{"formula": "Ca₂NiGa", "sg": "R3m", "xc": "r2SCAN+rVV10", "states at the Fermi level [per eV per atom]": 0.79}
{"formula": "Cs2In7Bi", "sg": "P-4m2", "xc": "r2SCAN", "mean Bader charge (Cs) [e]": 0.67, "mean Bader charge (In) [e]": -0.13, "mean Bader charge (Bi) [e]": -0.43}
{"formula": "Rb2PbCuF6", "sg": "I4/m", "xc": "r2SCAN", "electron density of states mass [m_e]": 13, "effective density of conduction states at 300 K [per cm³]": 1.2e+21, "distance to the next conduction band of its spin [eV]": 2.98, "hole mass [m_e]": 1.8, "hole density of states mass [m_e]": 2.2, "effective density of valence states at 300 K [per cm³]": 8.2e+19}
{"formula": "SrCoAsO₆", "sg": "P312", "xc": "r2SCAN+U", "net magnetic moment [μB per atom]": 0.00}
{"formula": "MgHfZrCu", "sg": "P4mm", "xc": "r2SCAN", "interband ε2 (0.5 eV)": 43, "interband ε2 (0.75 eV)": 47, "interband ε2 (1 eV)": 38, "interband ε2 (1.25 eV)": 40, "interband ε2 (1.5 eV)": 34, "interband ε2 (2 eV)": 25}
{"formula": "Ca2MgZn3Ga4", "sg": "P-4m2", "xc": "r2SCAN", "mean Bader charge (Ca) [e]": 1.39, "mean Bader charge (Mg) [e]": 1.49, "mean Bader charge (Zn) [e]": -0.44, "mean Bader charge (Ga) [e]": -0.74}
{"formula": "K₂Ni₂CrSe₄", "sg": "C2/m", "xc": "r2SCAN", "quadrupole coupling size (Ni) [MHz]": 13.4, "highest NQR line (Ni) [MHz]": 7.25, "field gradient Vzz (Cr) [×10²¹ V/m²]": 1.99, "field gradient's asymmetry (Cr)": 0.27, "quadrupole coupling size (Cr) [MHz]": 7.21, "highest NQR line (Cr) [MHz]": 3.65}
{"formula": "C₁₄H₈CuF₄N₄O₄", "sg": "P1̄", "xc": "r2SCAN+rVV10", "energy above hull [meV/atom]": 275, "cohesive energy [eV/atom]": 5.17, "density [g/cm³]": 2.01}
{"formula": "Tl₂AgCo₃F₁₂", "sg": "R3̄m", "xc": "r2SCAN+U", "volume [Å³ per atom]": 14.8}
{"formula": "BiCrHfO₆", "sg": "P4₂nm", "xc": "r2SCAN+U", "volume [Å³ per atom]": 12.1}
{"formula": "Co₂Fe₃P₆TeO₂₄", "sg": "P1", "xc": "r2SCAN+U", "other spins edge below the valence band top [eV]": 0.73, "other spins edge above the conduction band bottom [eV]": 1.59}
{"formula": "PdSeS", "sg": "P2₁2₁2₁", "xc": "r2SCAN+rVV10", "energy above hull [meV/atom]": 14, "cohesive energy [eV/atom]": 3.73, "density [g/cm³]": 5.86}